| compound | system | functional | remark | result |
|---|---|---|---|---|
| 4H-SiC | Si–Si defect pair (Si_C–Si_C), 4H polytype, charge 0, Cs symmetry, local vibrational mode: the 2nd highest of 5, mainly a stretch of Si-Si, in a phonon gap | DFT (r2SCAN) | its lab check passed, but had no case like this | isotope shift of the harmonic wavenumber (³⁰Si in place of ²⁸Si at the defect's Si) -6.8 cm-1; isotope shift of the harmonic wavenumber (³⁰Si in place of ²⁸Si at a nearby Si) -9.7 cm-1 |
| GaN | Fe–S defect pair (Fe_Ga–S_N), charge 0, Cs symmetry, local vibrational mode: the 3rd highest of 3, in a phonon gap | DFT (r2SCAN) | its lab check passed, but had no case like this | isotope shift of the harmonic wavenumber (³⁴S in place of ³²S at the defect's S) -8.6 cm-1 |